At the GGA-PBEsol level, a thin (100)-oriented layer of Sr-Co-Ga compound SrCo2Ga2 (thickness ≈ 10 Å, Al substituted for the outermost Ga) shows a density of states N(E) averaged over approximately E_F ± 0.2 eV of 0.730 states/eV per atom, a spin polarisation of the electronic states near the Fermi level of -27.61 % and a maximum local spin moment of 1.159 Bohr magnetons.

According to DSH, neutral hydrogen in an interstitial position (H_{i}) in cubic BaF2 (24-atom simulation cell) has a calculated widest gap in the density of states around E_F of 8.850 eV, a calculated E_LUMO − E_HOMO of 8.850 eV, a total spin magnetic moment of the cell of 1 Bohr magnetons and a maximum local spin moment of 0.873 Bohr magnetons. In the lab, undoped BaF2 (Fm-3m) shows a band gap of 10.6 eV.

According to r²SCAN, a neutral V-on-Pd antisite (site 5 of 5) in VPd14Ga in P4/mmm (32-atom cell) has a density of states N(E) averaged over approximately E_F ± 0.4 eV of 0.903 states/eV per atom.

According to AK13, tetragonal LiAgAlGaS4 in I-4 has a hole eff. mass (directional harmonic avg.) of 2.303 m_0.

At the HSE level, Hf8B5C3 in I4/mmm (remark: doubtful: it includes the strain energy of another functional's geometry) shows a mixing energy relative to HfC and HfB in the Fm-3m structure of 28.56 meV atom⁻¹.

At the GGA-PBEsol level, rhombohedral Al2PSb in R3m shows a volume of 24.6 Å^3/atom.

At the rSCAN level, a substitutional gallium impurity at the aluminum site (Ga_{Al}) (site 2 of 2) in orthorhombic barium aluminum oxide (BaAl4O7) in Pmn2_1 (12.5% Ga substitution) shows a calculated widest gap in the density of states around E_F of 4.699 eV and a calculated E_LUMO − E_HOMO of 4.699 eV.

According to MACE-MPA-0 (machine-learned potential), tetragonal Ir-Rh-In compound Ir3RhIn4 in I4/mmm has a volume of 17.1 Å^3/atom.

According to GGA-PBEsol, neutral sulfur on the copper site (S_{Cu}) in tetragonal Cu2STe in I-42d (32-atom simulation cell) has a density of states N(E) averaged over approximately E_F ± 0.4 eV of 0.611 states/eV per atom.

At the GGA-PBEsol level, a (001)-oriented surface of tetragonal gallium antimonide (GaSb) in P4_2/mnm (8.7 Å thick film) shows an IP of 4.85 eV. Experimentally, GaSb (F-43m) has an ionisation energy of 4.8 eV (photoemission threshold).

According to r2SCAN+D3(BJ), a neutral Ga vacancy (next to 1 In and 3 Se) in InGaSeTe in R3m (32-atom cell) has an average displacement of first-nearest-neighbor atoms away from the defect site of -0.464 Å and a greatest distance moved by any host atom of 1.115 Å.

According to r²SCAN, trigonal CoTeS in P3m1 has a density of states N(E) averaged over approximately E_F ± 0.2 eV of 0.466 states/eV per atom and a ⟨v_F⟩ of 5.237 10⁵ m/s.

According to HSE, tetragonal francium aluminum germanide (FrAlGe) in P4/nmm has a density of states N(E) averaged over approximately E_F ± 0.2 eV of 0.076 states/eV per atom.

At the PET-MAD-S 1.6 (machine-learned potential) level, a neutral vacant zinc site (Va_{Zn}) (site 1 of 4) in trigonal Ag-Zn-Ga compound AgZn7Ga4 in P-3m1 (48 atoms per supercell, pure elements as reference) (remark: doubtful: it relaxed to a cell whose proportions differ from the given one's by over 8%) shows an E_f of 0.01 eV.

According to r2SCAN+rVV10, a neutral vacant phosphorus site (Va_{P}) in tetragonal LaCo2BP in I4mm (25-atom simulation cell) has a density of states N(E) averaged over approximately E_F ± 0.4 eV of 0.593 states/eV per atom.

At the PET-MAD-S 1.6 (machine-learned potential) level, orthorhombic SnGe2Se2Te in Cmc2_1 shows a ΔE_f of -0.17 eV atom⁻¹.